gaseous WOI, name: iodooxotungsten | ωB97M-V//ωB97X-D3(BJ) (remark: the doublet is spin-contaminated, so the true gap may differ much) | ΔE_elec (doublet − quartet) 0.49 eV
the reaction CH2CH* → C2H2* + H* on Cu(111) | harmonic transition-state theory on RPBE//rev-vdW-DF2 | log10 of the forward rate constant in s⁻¹ at 200 °C 3.7 | log10 of the forward rate constant in s⁻¹ at 300 °C 5.3 | log10 of the forward rate constant in s⁻¹ at 400 °C 6.4 | log10 k_b (s⁻¹ per site, unit coverages) at 300 °C 6.1
bcc Mo Σ3[11̄0](11 11 4̄)/(1 1 16) ATGB | r2SCAN (remark: not checked against measurements) | ideal work of separation referenced to relaxed pristine surfaces 5.21 J/m^2 | work of separation of the perfect crystal along the grain boundary planes 6.72 J/m^2
the aqueous cleavage of the Si-Si bond of SiH(SiH3)F-SiH3 (a cluster model of silicon) by OH⁻, 3 further explicit waters, etchant at 1 mol/L, associative path | ωB97M-V/SMD//B3LYP-D4 (remark: this method missed its lab check) | free energy of the pre-reaction complex with respect to the isolated reactants at 25 °C 34.3 kJ mol⁻¹ | G(first intermediate, adduct) − G(separated reactants) at 25 °C -20.0 kJ mol⁻¹ | ΔG_TS2 (Si-Si breaking, T = 25 °C, relative to the free reactants) 2.6 kJ mol⁻¹ | ΔG(separated reactants → Int2) at 25 °C, with the bond cleaved and a new substituent on the central atom -5.3 kJ mol⁻¹ | Gibbs free energy change from the separated reactants to the product complex at 25 °C -116.3 kJ mol⁻¹